Formula  System  Theory  Remark  Result
[Ge(H2PO4)(OH)(H2O)] (solvent: water)  trigonal pyramidal, singlet, ligand bound by 1 phosphoryl O, protonated at phosphoryl O ×2; ligand, in any protonation state: phosphate  B3LYP-D4/C-PCM with no outer waters  -  r(O–H) for the most positive H 0.973 Å; zero-point energy (ZPE) 200.3 kJ/mol; coordination number of Ge 3
zinc-blende indium(III) phosphide  N_{P}–S_{P} center, charge +1, atom: In with 1 N at 2.22 Å, 2 P at 2.56 Å and 1 S at 2.70 Å, 2.2 Å from the defect  r²SCAN  -  ground-state partial charge on indium from Bader analysis 1.02 e; defect-induced change in the Bader charge on indium 0.20 e
InGaZnO4 (amorphous)  Ga atom (bonded to 4 O; 3.30 Å from the defect) at an O vacancy holding one H (charge -1; as H on metal; the missing O was bonded to 2 In, 1 Ga and 1 Zn; nearest metals In at 1.8 Å, Zn at 1.9 Å, Ga at 2.3 Å, In at 2.6 Å and Zn at 3.0 Å)  HSE06 on r²SCAN geometries  such values missed their lab check; a learned potential made the glass; it may ionize in a larger cell; metals trap two of the electrons, and in HSE06 such forms are almost never as stable as charge +1; the sign means little, as η is near 1  nuclear quadrupole coupling constant C_Q of ⁷¹Ga -22.5 MHz
4H-polytype SiC(0001) carrying one OH on every surface Si atom  reaction O-H* + InMe3 → O-InMe2* + CH4 (first ligand exchange), 0.98 nm² supercell  HSE06-D3(BJ)//r²SCAN+rVV10 with a CCSD(T) cluster correction  r2SCAN+rVV10 missed its lab check on barriers; on the hexagonally stacked one of this polytype's two terraces  Ea (from the adsorbed state) 0.70 eV; transition-state energy relative to the separated reactants -0.01 eV; E(TS) − E(adsorbed products) 1.98 eV; effective barrier with desorption included (largest climb from any state to a later one along the reaction path) 0.70 eV